Simulation summary

We ran DFT-PBEsol on the orthorhombic WZrGe(001) surface (space group Pnma) (film 12.4 angstroms in thickness) and found that its surface energy γ is 2.42 J m⁻².
We ran HSE12s on the hexagonal AlCrTaC(11-20) surface (space group P-6m2) (film 6.0 angstroms in thickness) (remark: doubtful: it includes the strain energy of another functional's geometry) and found that its surface energy γ is 2.52 J m⁻².
When the L12 NiFe3(111) surface (film 8.0 angstroms in thickness) is calculated with DFT-r2SCAN (remark: doubtful: it includes the strain energy of another functional's geometry), the surface energy γ is 2.11 J m⁻².
When the tetragonal MoW5Nb4(110) surface (space group P4/mmm) (film 9.0 angstroms in thickness) is calculated with DFT-PBEsol, the surface energy γ is 3.07 J m⁻².
When the (010) surface of Cd2HgTe3 (space group Pmn21) (13.8 Å film) is calculated with DFT-r2SCAN, the surface energy γ is 0.15 J m⁻².
When the orthorhombic Cu2Tl2GeTe4(110) surface (space group Fmm2) (film 16.5 angstroms in thickness) is calculated with DFT-PBEsol, the surface energy γ is 0.22 J m⁻².
When the tetragonal Al4RuSc5(110) surface (space group P4/mmm) (film 7.0 angstroms in thickness) is calculated with DFT-PBEsol, the surface energy γ is 1.65 J m⁻².
When the tetragonal Pd3CoFe2(110) surface (space group P4/mmm) (film 7.5 angstroms in thickness) is calculated with vdW-DF-C09 (remark: doubtful: it includes the strain energy of another functional's geometry), the surface energy γ is 2.47 J m⁻².
When the (010) surface of Ta3V2Mo3 (space group Immm) (9.0 Å film) is calculated with DFT-PBEsol, the surface energy γ is 2.85 J m⁻².
We ran rev-vdW-DF2 on the trigonal GaCu4Pd7(10-10) surface (space group P-3m1) (film 3.7 angstroms in thickness) (remark: doubtful: it includes the strain energy of another functional's geometry) and found that its surface energy γ is 1.78 J m⁻².
When the (10-10) face of trigonal strontium zinc oxide (SrZnO2) (space group P3121) (film 6.5 angstroms in thickness) is calculated with DFT (LDA), the surface energy γ is 1.37 J m⁻².
We ran DFT-r2SCAN on the rhombohedral AuNiPd2(11-20) surface (space group R-3m) (film 5.5 angstroms in thickness) and found that its surface energy γ is 1.64 J m⁻².
When the monoclinic In2Mg(010) surface (space group Cm) (film 8.4 angstroms in thickness) is calculated with WC (remark: doubtful: it includes the strain energy of another functional's geometry), the surface energy γ is 0.63 J m⁻².
When the (001) surface of Fe2Sn13 (space group P-1) (15.7 Å film) is calculated with DFT-PBEsol, the surface energy γ is 0.67 J m⁻².
We ran DFT-HSE06 on the monoclinic RbCl2F(010) surface (space group Cm) (film 4.6 angstroms in thickness) and found that its surface energy γ is 0.09 J m⁻².
We ran vdW-DF-cx on the tetragonal La3Ba(110) surface (space group P4/mmm) (film 5.2 angstroms in thickness) (remark: doubtful: it includes the strain energy of another functional's geometry) and found that its surface energy γ is 0.89 J m⁻².
When the monoclinic Ag4AuPd(010) surface (space group C2/m) (film 4.1 angstroms in thickness) is calculated with DFT-PBEsol, the surface energy γ is 1.28 J m⁻².
We ran r2SCAN+SOC on the cubic AgAuSb(110) surface (space group F-43m) (film 13.6 angstroms in thickness) and found that its surface energy γ is 0.53 J m⁻².
When the (010) surface of CsK2Cl3 (space group Immm) (9.8 Å film) is calculated with vdW-DF-C09 (remark: doubtful: it includes the strain energy of another functional's geometry), the surface energy γ is 0.23 J m⁻².
We ran AM05 on the tetragonal Mn3Nb2Ta(110) surface (space group P4/mmm) (film 8.6 angstroms in thickness) (remark: doubtful: it includes the strain energy of another functional's geometry) and found that its surface energy γ is 3.24 J m⁻².
When the (001) face of tetragonal lithium oxide (Li2O) (space group P42/mnm) (film 13.8 angstroms in thickness) is calculated with optB88-vdW (remark: doubtful: it includes the strain energy of another functional's geometry), the surface energy γ is 1.40 J m⁻².
When the tetragonal Tl2Pd(101) surface (space group I4/mcm) (film 4.4 angstroms in thickness) is calculated with DFT-HSE06 (remark: doubtful: it includes the strain energy of another functional's geometry), the surface energy γ is 0.54 J m⁻².
We ran DFT-r2SCAN on the tetragonal Pd5MnMg4(110) surface (space group P4/mmm) (film 8.5 angstroms in thickness) (remark: not the ground state) and found that its surface energy γ is 1.31 J m⁻².
We ran DFT-PBEsol on the orthorhombic Zn2AgLa(001) surface (space group Pnma) (film 15.3 angstroms in thickness) and found that its surface energy γ is 1.00 J m⁻².
When the orthorhombic SnGeO4(100) surface (space group Pmmm) (film 7.6 angstroms in thickness) is calculated with MACE-MPA-0+D3(BJ) (machine-learned potential), the surface energy γ is 1.93 J m⁻².
We ran r2SCAN+SOC on the (110) surface of Y5PtZn4 (space group P4/mmm) (5.0 Å film) (remark: doubtful: it includes the strain energy of another functional's geometry) and found that its surface energy γ is 1.19 J m⁻².
When the orthorhombic Mo4WNb(100) surface (space group Cmm2) (film 4.7 angstroms in thickness) is calculated with DFT-PBEsol, the surface energy γ is 3.60 J m⁻².
We ran DFT-r2SCAN on the trigonal Ag2CaS2(11-20) surface (space group P-3m1) (film 10.3 angstroms in thickness) and found that its surface energy γ is 0.70 J m⁻².
When the (110) surface of MgVRu2 (space group P4/mmm) (8.4 Å film) is calculated with r2SCAN+rVV10 (remark: doubtful: it includes the strain energy of another functional's geometry), the surface energy γ is 2.66 J m⁻².
When the tetragonal FePrSi(100) surface (space group P4/nmm) (film 4.0 angstroms in thickness) is calculated with PET-OMat-S (machine-learned potential), the surface energy γ is 1.31 J m⁻².
When the (11-20) surface of Ti2V4W3 (space group P-3m1) (8.7 Å film) is calculated with DFT-r2SCAN (remark: doubtful: a missing or small moment may come from starting with too little spin, or none), the surface energy γ is 2.67 J m⁻².
We ran HISS on the (100) surface of PbSnSe2 (space group P4/nmm) (8.7 Å film) (remark: doubtful: it includes the strain energy of another functional's geometry) and found that its surface energy γ is 0.18 J m⁻².